r²SCAN gives the (101) surface of Hf4ZrC4 in Cm a surface energy per unit area of 2.1 J/m2. r²SCAN gives Y₆CoTe₂(031) surface in No. 38 a surface energy per unit area of 0.8 J/m2. r²SCAN predicts that Ba₂Au₃Pb₅(211) surface in No. 72 (remark: perhaps lowered by a distortion) has a surface energy per unit area of 0.5 J/m2. r²SCAN gives the (10-17) surface of MgIn2GeO6 in R3 a surface energy per unit area of 1.4 J/m2. r²SCAN predicts that the (107) surface of Co2Pt3 in I4/mmm has a surface energy per unit area of 1.9 J/m2. r²SCAN predicts that the (101) surface of ThZn12 in I4/mmm has a surface energy per unit area of 1.0 J/m2. r²SCAN predicts that the (100) surface of HfTi3CN3 in Pm-3m has a surface energy per unit area of 1.6 J/m2. r²SCAN predicts that the (11-20) surface of ScAsO3 in R3m has a surface energy per unit area of 1.1 J/m2.